DFT results

tetragonal SnSi2Ge3 (space group I-4m2, #119), +1% [001] uniaxial strain
functional: WC
volume: 23.7 Å³ per atom